{"compound": "trigonal CuAu2BiIn", "space_group": "P3m1, No. 156", "method": "PBEsol", "DOS near EF (about ±0.2 eV) [states/eV per atom]": 0.345, "c11 [GPa]": 114.9, "c12 [GPa]": 97.77, "c13 [GPa]": 74.95, "c33 [GPa]": 97.11, "c44 [GPa]": 10.78}